First-principles data

Calculations on a calcium substitutional on aluminum (Ca(Al)) in AlN (aluminum nitride) (charge +1, spin 1, about Cs symmetry, nucleus: Al with 4 N at 1.87 to 1.90 Å, 4.54 Å from the atom with the most spin, mean of 2 alike) with r2SCAN on HSE06 geometries yield an e²qQ/h of ²⁷Al of -2.39 MHz and an atomic spin population (Voronoi partitioning) of 0.005 electrons. Calculations on the oxygen-lanthanum pair (Oᵢ–La(Al)) in sapphire (alumina) (charge +1, spin 1/2, about C1 symmetry, nucleus: Al with 6 O at 1.77 to 1.96 Å, 1.78 Å from the atom with the most spin) with PBEsol on HSE06 geometries yield an e²qQ/h of ²⁷Al of -10.3 MHz and an atomic spin population (Voronoi partitioning) of -0.001 electrons.